{"compound": "NbO₄V", "space_group": "P4̄2₁m", "method": "SevenNet-l3i5 (machine-learned potential)", "C44 [GPa]": 9.86, "Hill-averaged Poisson ratio": 0.405}
{"compound": "Ga2S3", "space_group": "R-3c", "method": "r2SCAN meta-GGA", "C44 [GPa]": 21.39, "Hill-averaged Poisson ratio": 0.348, "polycrystalline longitudinal sound velocity [km s⁻¹]": 5.727, "polycrystalline shear wave velocity [km s⁻¹]": 2.764, "Debye temperature ΘD from the average sound velocity [K]": 351.8}
{"compound": "In2Ga2AlAs5", "space_group": "R3m", "method": "DFT (PBE)", "remark": "doubtful", "C44 [GPa]": 27.84, "Hill-averaged Poisson ratio": 0.270, "empirical Vickers hardness estimate [GPa]": 4.564, "polycrystalline longitudinal sound velocity [km s⁻¹]": 4.417, "polycrystalline shear wave velocity [km s⁻¹]": 2.480, "Debye temperature ΘD from the average sound velocity [K]": 277.2}
{"compound": "alpha-AlF₃", "method": "DFT (PBE)", "C44 [GPa]": 60.50, "frequency of the highest optical mode at Γ in the computed cell [cm-1]": 683.0, "Hill-averaged Poisson ratio": -0.013, "polycrystalline longitudinal sound velocity [km s⁻¹]": 6.179, "polycrystalline shear wave velocity [km s⁻¹]": 4.398, "Debye temperature ΘD from the average sound velocity [K]": 623.3}